First-principles data

| formula | method | minimum optical phonon frequency ω_min at the Γ point (imaginary modes negative) [cm-1] | ⟨ε_∞⟩ | directionally averaged long-wavelength refractive index | double refraction (n_e − n_o) |
|---|---|---|---|---|---|
| palmierite-type strontium orthovanadate | PBEsol | -76.95 | 3.913 | 1.978 | 0.012 |